First-principles data

compound  case  method  remark  thermochemical threshold at 0 K [eV]
gas-phase ion-pair formation e⁻ + Hdmap → (CH3)2NCH2CHCH3⁺ (rearranged) + OH⁻ + e⁻  parent molecule: 1-dimethylamino-2-propanol  CCSD(T)//ωB97X-D3(BJ)  not checked against measurements  7.14
gas-phase dissociative electron attachment e⁻ + SiMe2Cl2 → SiMeCl2⁻ + CH3  -  ωB97M-V//ωB97X-D3(BJ)  not checked against measurements  1.77
formation of the SiI⁺/F⁻ ion pair in electron collisions with free SiFI molecules  -  B2GP-PLYP-D3(BJ)//ωB97X-D3(BJ)  not checked against measurements  9.88
formation of the NbFCl3⁺/F⁻ ion pair in electron collisions with free NbF2Cl3 molecules  -  PBE0-D3(BJ)//ωB97X-D3(BJ)  not checked against measurements  9.28
gas-phase dissociative electron attachment e⁻ + SiMe3(NCO) → SiMe2(NCO) + CH3⁻  -  B2GP-PLYP-D3(BJ)//ωB97X-D3(BJ)  not checked against measurements  3.94
gas-phase dissociative ionization e⁻ + AlCpCl2 → AlCpCl⁺ + Cl + 2 e⁻  -  ωB97M-V//ωB97X-D3(BJ)  not checked against measurements  10.69
gas-phase dissociative ionization e⁻ + InMe3(py) → InMe2(py) + CH3⁺ + 2 e⁻  py: pyridine  ωB97M-V//ωB97X-D3(BJ)  not checked against measurements  12.59
the gas-phase dissociative electron attachment e⁻ + PH2(NHMe) → PH2 + NHMe⁻  -  PBE0-D3(BJ)//ωB97X-D3(BJ)  not checked against measurements  2.67
gas-phase dissociative ionization e⁻ + SiMe3(vinyl) → SiMe3 + C2H3⁺ + 2 e⁻  -  r²SCAN-D4//ωB97X-D3(BJ)  not checked against measurements  12.71
gas-phase dissociative electron attachment e⁻ + InMe(iBu) → InMe + iBu⁻  -  PBE0-D3(BJ)//ωB97X-D3(BJ)  not checked against measurements  1.03
electron-induced fragmentation of a free Au(C2H4) molecule into a singly charged gold cation, neutral C2H4 and 2 outgoing electrons  -  r²SCAN-D4//ωB97X-D3(BJ)  not checked against measurements  10.41
gas-phase electron-impact dissociative ionization WCl3Br + e⁻ → Cl⁺ + WCl2Br + 2e⁻  -  PBE0-D3(BJ)//ωB97X-D3(BJ)  not checked against measurements  16.84
gas-phase dissociative ionization e⁻ + SiH3(vinyl) → SiH3⁺ + C2H3 + 2 e⁻  -  ωB97M-V//ωB97X-D3(BJ)  not checked against measurements  12.10
gas-phase dissociative electron attachment e⁻ + Se(NEtMe)(OH) → Se(NEtMe) + OH⁻  -  PBE0-D3(BJ)//ωB97X-D3(BJ)  not checked against measurements  0.91
gas-phase dissociative ionization e⁻ + AlF3(NCMe) → AlF2(NCMe)⁺ + F + 2 e⁻  NCMe: acetonitrile  r²SCAN-D4//ωB97X-D3(BJ)  not checked against measurements  12.90
electron-impact cracking of HfCl(NH3) gas to HfCl⁺ + NH3 + 2e⁻  -  r²SCAN-D4//ωB97X-D3(BJ)  not checked against measurements  8.02
gas-phase electron-impact dissociative ionization InBrI + e⁻ → Br⁺ + InI + 2e⁻  -  PBE0-D3(BJ)//ωB97X-D3(BJ)  not checked against measurements  13.39
gas-phase dissociative electron attachment e⁻ + EtCp → C7H8 (SMILES CCC1=CC=C[C]1) + H⁻  parent molecule: ethylcyclopentadienyl radical  r²SCAN-D4//ωB97X-D3(BJ)  not checked against measurements  4.02
the gas-phase dissociative electron attachment e⁻ + GeF4(SMe2) → GeF4⁻ + Me2S  -  r²SCAN-D4//ωB97X-D3(BJ)  not checked against measurements  -0.97
gas-phase electron-impact dissociative ionization AsHF2 + e⁻ → F⁺ + AsHF + 2e⁻  -  PBE0-D3(BJ)//ωB97X-D3(BJ)  not checked against measurements  21.92
the gas-phase dissociative ionization e⁻ + Te(SiH3) → Te⁺ + SiH3 + 2 e⁻  -  ωB97M-V//ωB97X-D3(BJ)  not checked against measurements  11.68
gas-phase dissociative ionization e⁻ + isoprene → CH2CHC(CH2)2⁺ (rearranged) + H + 2 e⁻  parent molecule: 2-methyl-1,3-butadiene  PBE0-D3(BJ)//ωB97X-D3(BJ)  -  11.51
reaction CF3(g) + e⁻ → CF2(g) + F⁻(g)  -  r²SCAN-D4//ωB97X-D3(BJ)  not checked against measurements  0.69
gas-phase dissociative ionization e⁻ + InMe2(Me-amd) → InMe2⁺ + Me-amd + 2 e⁻  Me-amd: N,N'-dimethylacetamidinato  r²SCAN-D4//ωB97X-D3(BJ)  not checked against measurements  9.29